DFT results

| formula | symmetry | system | theory | remark | activation energy of diffusion at a fixed vacancy concentration [eV] |
|---|---|---|---|---|---|
| OsAl | Pm-3m | Y diffusion by exchange with a vacancy, on Os's site, paired with a vacancy of Os | r²SCAN | this method missed its lab check; an upper bound | 2.52 |
| ZrSi2 | Cmcm | Ni migration by the vacancy mechanism, on Si's site, paired with a vacancy of Si, axes c < a < b | PBEsol on r²SCAN geometries | the same calculation in r2SCAN missed its lab check | 1.31 |
| RuAl | Pm-3m | Ti diffusion by exchange with a vacancy, starting from Ti on Ru's site and a vacancy of Ru, whose lowest pair has Ti moved to Al's site | r²SCAN | this method missed its lab check; an upper bound | 1.88 |
| TiTaN2 | I4_1/amd | diffusion of the Si_{N}-V_{N} complex, an ordered alloy | optB86b-vdW on r²SCAN geometries | the same calculation in r2SCAN missed its lab check | 2.04 |
| Ru2Al3 | I4/mmm | Co migration by the vacancy mechanism, on Ru's site, paired with a vacancy of Ru | PBEsol on r²SCAN geometries | the same calculation in r2SCAN missed its lab check; an upper bound | 3.09 |
| ScAl | Pm-3m | Mn diffusion by exchange with a vacancy, on Al's site, paired with a vacancy of Al | r²SCAN | this method missed its lab check; the whole cell distorts, so it may depend on the cell's size; an upper bound | 2.78 |
| TiSi | Pnma | Cu diffusion by exchange with a vacancy, on Si's site, paired with a vacancy of Si, axes b < c < a | RPBE on r²SCAN geometries | the same calculation in r2SCAN missed its lab check; an upper bound | 2.77 |
| MoP | P-6m2 | Na diffusion by exchange with a vacancy, on Mo's site, paired with a vacancy of Mo | PBEsol on r²SCAN geometries | the same calculation in r2SCAN missed its lab check; a structure wasn't relaxed in its final electronic state | 3.86 |